Calculated properties

Sr2Mg2PdPtSi4 (C222), +0.75% biaxial strain in the (100) plane
functional: r2SCAN+SOC
volume: 19.7 Å³/atom